At the LDA level, a neutral Mg-on-Ni antisite defect (Mg_Ni) in NiMg₁₁Sr (space group C2/m, #12) (52-atom supercell) shows an electronic DOS in a window of about ±0.4 eV centered on the Fermi energy of 0.535 states/eV per atom. According to r2SCAN, the (110) surface of TaNi4Al5 (space group P4/mmm) (8.0 Å film) has an E_vac − EF of 4.64 eV. According to r2SCAN, an O substitutional on N (O_N) in Ti₄N₂AsSb (space group P6̄m2, #187) (site fraction 1/8) has a substitution energy of -1.17 eV. At the SG4 level, a Si substitutional on In (Si_In) in InZr₂N (space group P6₃/mmc, #194) (site fraction 1/8) (remark: doubtful: it includes the strain energy of another functional's geometry) shows a substitution energy of 0.04 eV. At the SevenNet-0 (machine-learned potential) level, Ta2Ni3Zn (space group P63/mmc) shows a bulk modulus B0 of 182 GPa. At the r2SCAN+SOC level, the (112̄0) surface of CuLuSi (space group P6₃/mmc, #194) (8.1 Å thick layer) (remark: doubtful: it includes the strain energy of another functional's geometry) shows a surface energy of 1.81 J/m². At the LDA level, the (010) surface of IrSnSe (space group P21/c) (9.5 Å film) shows an E_vac − EF of 4.69 eV. At the SevenNet-0 (machine-learned potential) level, a Zr substitutional on Cu (Zr_Cu) in Cu₂La₂O₅ (space group Pbam, #55) (site fraction 1/8) shows a substitution energy of -5.92 eV. At the r2SCAN level, NiRu₂Sc₃ (space group P4/mmm, #123) shows an electronic DOS in a window of about ±0.4 eV centered on the Fermi energy of 0.507 states/eV per atom. At the HSE06 level, In₈La₂SrBa₅ (space group I4/mmm, #139) shows a calculated band gap of 0.00 eV. At the HSE06+BSE level, TiZr₂HfSi₄O₁₆ (space group P4̄m2, #115) shows an Eb^exc of the direct-exciton ground state of 0.866 eV, a lowest dipole-allowed exciton energy of 3.679 eV, a threshold energy for strong absorption (10 per micrometer) of 3.787 eV, a R(589 nm) of 12.69 % and a refractive index at 589 nm of 2.107. According to PBEsol, Ga₃InN₂As₂ (space group Cm, #8) has an electronic DOS in a window of about ±0.2 eV centered on the Fermi energy of 0.207 states/eV per atom. At the PBEsol level, Ta₄Sr₄BaO₁₅ (space group P3m1, #156) shows an E_form of -3.14 eV per atom. According to PBEsol, a neutral Li interstitial in Be2HgZnS4 (space group Cm) (32-atom cell) has a total magnetic moment per cell of 0.926 μ_B and a highest spin moment of any atom of 0.154 μ_B. At the HSE06 level, In₂ZrHf₃Mg₂ (space group Fmmm, #69) shows an electronic DOS in a window of about ±0.4 eV centered on the Fermi energy of 0.652 states/eV per atom and an energy of mixing ΔE_mix (reference states: MgZr₂In and MgHf₂In, both in space group P4/mmm) of -3.081 meV per atom. At the SevenNet-0+D3(BJ) (machine-learned potential) level, rhombohedral KNbO3 (space group R3m) shows a bulk modulus B0 of 123 GPa. When KNbO3 (orthorhombic, Amm2) is measured, the bulk modulus is 143 GPa (300 K, isothermal, Murnaghan fit to 12 GPa, high-pressure X-ray diffraction). At the LDA level, a Zn substitutional on Cd (Zn_Cd) (site 3 of 3) in CdPbS₂ (space group P1, #1) (site fraction 1/6) (remark: doubtful: it includes the strain energy of another functional's geometry) shows a substitution energy of 0.12 eV. According to PBEsol, Cr substituting for Mn in Sc2Mn2O7 (space group Fd-3m) (1 in 8) has a total magnetic moment per cell of 23 μ_B and a highest spin moment of any atom of 2.554 μ_B. At the r2SCAN level, a Sb substitutional on Hf (Sb_Hf) in Zn₃Hf₃N (space group Fd3̄m, #227) (site fraction 1/12) shows a length of lattice vector a of 12.03 Å, a ⟨d⟩ from the doped site to its 2 NNs of 2.780 Å and a ΔV/V (per-atom volumes) of 2.139 %. According to LDA, a 2D slab of TaHf₂SSe₅ (space group Cm, #8) (number of layers: 2) has an electronic DOS in a window of about ±0.2 eV centered on the Fermi energy of 0.329 states/eV per atom. According to PBEsol, the (110) surface of ZnMgSr₂ (space group Fm3̄m, #225) (8.4 Å thick layer) has a surface energy of 0.57 J/m². At the HSEsol level, a (001) surface slab of Al₁₂Cr (approximately 8 Å thick) (remark: doubtful) shows an electronic DOS in a window of about ±0.2 eV centered on the Fermi energy of 0.311 states/eV per atom. At the PBEsol level, a neutral Ga vacancy (next to 8 Ga and 4 Sc) in ScHfGa6 (space group P4/mmm) (32-atom cell) shows an electronic DOS in a window of about ±0.4 eV centered on the Fermi energy of 0.337 states/eV per atom. At the HSE06 level, a S substitutional on N (S_N) (site 1 of 5) in Nb₄Ta₃C₂N₅ (space group P3m1, #156) (doped with 6.67% sulfur) shows an electronic DOS in a window of about ±0.4 eV centered on the Fermi energy of 0.251 states/eV per atom.